DFT results

Compound  Space group  System  Method  Remark  Result
ZnBeTe2  I-42d  -  r²SCAN+rVV10  -  compression modulus 56 GPa
ε-NbN  P63/mmc  -  r2SCAN  -  magnetic moment per atom 0.00 μ_B/atom
NbRuSr₂O₆  I4/m  -  r2SCAN  -  volume 12.6 Å³ per atom
BeCoRe  Imma  -  r2SCAN  -  magnetic moment per atom 0.30 μ_B/atom
MgCu4Sn-type Ni₄MgY  -  -  PBEsol+DMFT at 600 K with a fixed double counting  -  share of the density of states projected onto magnetic ions at the poorer gap edge in dynamical mean-field theory (0 if there is no gap or a wide band sets it) 0.00 %
NaBaBS3  C2/m  -  G₀W₀@r²SCAN (with r²SCAN's spin-orbit coupling added)  -  theoretical spin-orbit-corrected G0W0 minimum direct gap 4.34 eV; theoretical offset of the smallest direct gap above the band gap in G0W0 with SOC 0.26 eV
CdAg₂GeS₄  Pmn2₁  (110) facet  r²SCAN+rVV10  -  E_surf 0.41 J/m2
ZnAlPS  R3m  -  r2SCAN  -  formation energy from the elements -0.70 eV atom⁻¹
calcium iron hydride (Ca₂FeH₆)  Fm3̄m  -  r²SCAN+rVV10  -  decomposition energy per H₂ released 1.43 eV per molecule
Ni₃Co₃Fe  I4mm  (107) facet  r2SCAN  -  E_surf 2.29 J/m2
Al₂Zn₅S₈  I4̄m2  -  HSE06  -  theoretical energy gap 3.55 eV
IrGe₂  Fm3̄m  -  r2SCAN  -  ΔE (rutile) 49 meV/atom
FeV₂Si  Ama2  -  r2SCAN  -  modulus of elasticity in shear 120 GPa; E-modulus 293 GPa
Zn₂SrO₃  Cmc2₁  -  r2SCAN  -  theoretical energy gap 2.12 eV
Pd₇Se₂  P2₁/c  -  r2SCAN  -  magnetic moment per atom 0.00 μ_B/atom
chromium uranate (CrUO₄)  Pbcn  -  r²SCAN+U  -  compression modulus 194 GPa
HfZn2Sn  P4/mmm  -  r2SCAN  -  volume 17.8 Å³ per atom
MnGe₂Se₄  Pnma  -  r²SCANh  -  volume 25.8 Å³ per atom
Tl₃S₂  Pm  -  evGW0  -  theoretical energy gap 0.72 eV
BeLi₂I₄  I4̄  (102) facet  r²SCAN+rVV10  -  E_surf 0.26 J/m2
4H-strontium manganite  P6₃/mmc  -  PBE0  -  magnetic moment per atom 0.00 μ_B/atom
ErNiO3  Pnma  -  r2SCAN  -  formation energy from the elements -2.58 eV atom⁻¹
CoNiSi  Pnma  (100) surface  r2SCAN  -  E_surf 2.12 J/m2
Os₂TaMg  Fm3̄m  -  r2SCAN  -  magnetic moment per atom 0.00 μ_B/atom
VIn₃O₆  R3̄  -  r²SCAN+U  the magnetic order is undecided  magnetic moment per atom 0.20 μ_B/atom
InAuI₄  I4̄  (001) facet  r²SCAN+rVV10  -  E_surf 0.15 J/m2
Cs₄SiS₄  P4₂/nmc  -  r2SCAN  -  formation energy from the elements -1.37 eV atom⁻¹
PtGeTe  P213  -  HSE06  -  theoretical smallest direct gap 0.87 eV
Be2SeS  P-4m2  -  the RPA on formation and cohesion (on r²SCAN's orbitals)  -  RPA cohesive energy 4.04 eV atom⁻¹; energy of formation from the elements within the RPA -1.16 eV atom⁻¹
AlCdCuS₃  C222₁  -  HSE06 with spin-orbit coupling  -  theoretical energy gap 2.41 eV
rock salt lanthanum monosulfide  Fm3̄m  -  r²SCAN+rVV10  -  magnetic moment per atom 0.00 μ_B/atom
SrBaO₂  R3̄m  -  HSE06  -  theoretical smallest direct gap 4.00 eV